Calculated properties

vdW-DF-cx run on tetragonal Y4Au3Zn [P4/mmm], (110) surface, film thickness 12.6 Å (remark: doubtful: it includes the strain energy of another functional's geometry) finished: surface energy = 1.44 J/m2